## Al₃GaLa (space group I4mm)
DFT (PBEsol) results
density of states within about 0.2 eV of the Fermi energy: 0.489 states/eV per atom
Voigt–Reuss–Hill shear modulus: 33.76 GPa
E_Hill: 88.33 GPa
C11: 105.3 GPa
C12: 62.92 GPa
C13: 58.30 GPa

## SnPtMg₂(110) surface (space group P4/mmm), t_film = 6.6 Å
HSE06 hybrid DFT results
remark: doubtful
density of states within about 0.2 eV of the Fermi energy: 0.230 states/eV per atom

## Pd3AgTe (space group P21/m)
r2SCAN+SOC results
density of states within about 0.2 eV of the Fermi energy: 0.357 states/eV per atom

## SnAu₂(101) surface (space group I4/mmm), t_film = 13.6 Å
HSE12s results
density of states within about 0.2 eV of the Fermi energy: 0.300 states/eV per atom

## Ga₂AgPd₂Sc (space group P3̄m1)
r2SCAN+D3(BJ) results
density of states within about 0.2 eV of the Fermi energy: 0.393 states/eV per atom

## Ni₅Pt(101̄0) surface (space group P3̄m1), t_film = 4.4 Å
r2SCAN meta-GGA results
density of states within about 0.2 eV of the Fermi energy: 1.103 states/eV per atom
spin polarization P close to the Fermi level: -67.85 %
maximum local spin moment: 1.035 Bohr magnetons

## AlCoIrHf(110) surface (space group F4̄3m), t_film = 8.7 Å
HISS results
density of states within about 0.2 eV of the Fermi energy: 0.251 states/eV per atom
spin polarization P close to the Fermi level: 53.47 %
maximum local spin moment: 1.683 Bohr magnetons

## CuNiRu(010) surface (space group Imm2), t_film = 3.6 Å
DFT (PBEsol) results
density of states within about 0.2 eV of the Fermi energy: 1.351 states/eV per atom
spin polarization P close to the Fermi level: -27.81 %
maximum local spin moment: 0.631 Bohr magnetons